Calculated properties

The etch step (*N)2(*NH)Si(SH) + HF(g) → (*N)2(*NH)SiF + H2S(g) (HF replacing SH) on β-Si$_3$N$_4$(0001) with 6.0 × 10¹⁴ NH$_2$/cm² and 6.0 × 10¹⁴ NH/cm² (1.50 nm² cell) was studied in HSE06-D3(BJ)//r2SCAN+rVV10 with a CCSD(T) cluster correction (remark: not checked against measurements), where its adsorption energy before reaction (negative if bound) equals -0.67 eV.
Within RPBE//r2SCAN+rVV10, the reaction O-H* + Fe(iPr-amd)2 → O-Fe(iPr-amd)* + HiPr-amd (first ligand exchange; iPr-amd = N,N'-diisopropylacetamidinato) on α-Al$_2$O$_3$(0001), hydroxylated, 15.3 bridging OH groups/nm² (1.37 nm² cell) (remark: not checked against measurements) is found to have an adsorption energy before reaction (negative if bound) of 2.11 eV, a reaction energy (from the separated reactants to the separated products) of 0.68 eV, a reaction energy (from the separated reactants to the separated products, at the best site found) of 0.59 eV, a reaction energy (from the separated reactants to the adsorbed products, before desorption) of 2.09 eV and a desorption energy of the gaseous product of -1.42 eV.